{"formula": "trigonal RhNbBaO6", "sg": "P312", "case": "(11-20) facet, 10.5 Å film", "xc": "HSE", "calculated energy band gap [eV]": 1.90}
{"formula": "rhombohedral BiAgSr", "sg": "R-3m", "case": "(11-20) facet, 5.0 Å film", "xc": "GGA-PBEsol", "calculated energy band gap [eV]": 0.00}
{"formula": "tetragonal AlGaBa", "sg": "P4/nmm", "case": "(100) facet, 8.9 Å film", "xc": "SCAN+rVV10", "calculated energy band gap [eV]": 0.00}
{"formula": "monoclinic Mg2HgS2Se", "sg": "Cm", "xc": "WC", "calculated energy band gap [eV]": 0.83}
{"formula": "cubic FeNaFr2Cl6", "sg": "Fm-3m", "case": "(110) facet, 14.6 Å film", "xc": "HSE", "calculated energy band gap [eV]": 2.79}
{"formula": "orthorhombic Zn3Ca2", "sg": "Immm", "case": "(100) facet, 8.8 Å film", "xc": "BLYP", "calculated energy band gap [eV]": 0.00}
{"formula": "hexagonal Al3CuCoRhHf3", "sg": "P-6", "xc": "r²SCAN", "calculated energy band gap [eV]": 0.00}
{"formula": "monoclinic Ni2CoSe4", "sg": "C2/m", "case": "(010) facet, 5.4 Å film", "xc": "GGA-PBEsol", "calculated energy band gap [eV]": 0.00}
{"formula": "cubic V6AsP", "sg": "Pm-3", "xc": "r²SCAN", "calculated energy band gap [eV]": 0.00}
{"formula": "tetragonal LaMg3Ca2", "sg": "P4/mmm", "case": "(101) facet, 11.1 Å film", "xc": "HSE", "calculated energy band gap [eV]": 0.00}
{"formula": "monoclinic GaInCdSe2Te2", "sg": "C2", "xc": "GGA-PBEsol", "calculated energy band gap [eV]": 0.90}
{"formula": "orthorhombic InBaP", "sg": "Pnma", "case": "(100) facet, 3.8 Å film", "xc": "HSE", "calculated energy band gap [eV]": 0.70}
{"formula": "tetragonal NbTaHf", "sg": "P4/nmm", "xc": "GGA-PBEsol", "calculated energy band gap [eV]": 0.00}
{"formula": "Ni2Zn2Ge", "sg": "P-3m1", "case": "(10-10) surface, 6.8 Å film", "xc": "HSE", "calculated energy band gap [eV]": 0.00}
{"formula": "orthorhombic Sn2InAu4Sb", "sg": "Pmm2", "xc": "GGA-PBEsol", "calculated energy band gap [eV]": 0.00}
{"formula": "Ba2HfO4", "sg": "I4/mmm", "case": "(001) surface, 13.3 Å film", "xc": "HSE06@PBE", "remark": "doubtful: the cell, or its vacuum, may be too small for this result", "calculated energy band gap [eV]": 4.05}
{"formula": "orthorhombic Hf4N", "sg": "Cmmm", "xc": "N12-SX", "calculated energy band gap [eV]": 0.00}
{"formula": "Ba3Sr2Ca", "sg": "Cmmm", "case": "(100) surface, 13.3 Å film", "xc": "HSE", "calculated energy band gap [eV]": 0.00}
{"formula": "9R-BaGeO3", "sg": "R-3m", "xc": "SCAN+rVV10", "calculated energy band gap [eV]": 2.55}
{"formula": "cubic Ni2ZrMg", "sg": "Fm-3m", "xc": "HSE12s", "calculated energy band gap [eV]": 0.00}
{"formula": "cubic Ni2As", "sg": "Fm-3m", "case": "(111) facet, 12.5 Å film", "xc": "HSE", "calculated energy band gap [eV]": 0.00}
{"formula": "monoclinic AsSe2", "sg": "C2/m", "case": "sheet, 2 layers", "xc": "HISS+SOC", "calculated energy band gap [eV]": 1.47}
{"formula": "NiS2", "sg": "P21/c", "case": "sheet, 2 layers", "xc": "rVV10", "calculated energy band gap [eV]": 0.46, "experiment": "bulk NiS2 (vaesite, Pa-3): band gap 0.3 eV (300 K, approximate value)"}
{"formula": "La2FeCoO6", "sg": "R-3", "xc": "HSEsol", "calculated energy band gap [eV]": 2.90}